First-principles data

According to r2SCAN meta-GGA, MnGaO3 in C2/m has a maximum magnetic moment on an individual atom of 3.29 μ_B, a saturation magnetic polarisation Js of 0.00 T and a magnetic energy difference ΔE = E_other − EFM (lowest-energy other order) of -41 meV per magnetic atom.